Computed values

Compound & Space group & System & Method & Remark & Result \\
\hline
Ta & Im-3m & randomly placed Al atoms on Ta sites, 12.0 per 100 lattice sites & DFT (PBEsol) & - & shortest distance from Al to the nearest Al 2.73 Å; shortest distance from Al to the nearest Ta 2.71 Å; shortest distance from Ta to the nearest Ta 2.72 Å \\
Mo3Al & Pm-3n & randomly placed Mo atoms on Al sites, 3.1 per 100 lattice sites, or 12% of the Al sites & DFT (PBEsol) & - & shortest distance from Al to the nearest Al 4.23 Å; shortest distance from Al to the nearest Mo 2.72 Å; shortest distance from Mo to the nearest Mo 2.43 Å \\
TiAl & P4/mmm & randomly placed Ti atoms on Al sites, 11.8 per 100 lattice sites, or 24% of the Al sites & DFT (PBEsol) & - & shortest distance from Al to the nearest Al 2.78 Å; shortest distance from Al to the nearest Ti 2.75 Å; shortest distance from Ti to the nearest Ti 2.71 Å \\
RhAl in amorphous form & - & quenched from the melt & DFT (PBEsol) & a learned potential made the glass & shortest distance from Al to the nearest Al 2.49 Å; shortest distance from Al to the nearest Rh 2.30 Å; shortest distance from Rh to the nearest Rh 2.59 Å \\
W2N & I41/amd & randomly placed Al atoms on W sites, 3.1 per 100 lattice sites, or 5% of the W sites & DFT (PBEsol) & - & shortest distance from Al to the nearest Al 2.79 Å; shortest distance from Al to the nearest N 1.96 Å; shortest distance from Al to the nearest W 2.64 Å; shortest distance from N to the nearest N 2.76 Å; shortest distance from N to the nearest W 2.05 Å; shortest distance from W to the nearest W 2.61 Å \\
AlCu & C2/m & Cu randomly substituted for Al, Al-site fraction 6%, overall site fraction 3.0/100 & DFT (PBEsol) & - & shortest distance from Al to the nearest Al 2.78 Å; shortest distance from Al to the nearest Cu 2.33 Å; shortest distance from Cu to the nearest Cu 2.38 Å \\
AuAl in amorphous form & - & quenched from the melt & DFT (PBEsol) & a learned potential made the glass & shortest distance from Al to the nearest Al 2.66 Å; shortest distance from Al to the nearest Au 2.45 Å; shortest distance from Au to the nearest Au 2.70 Å \\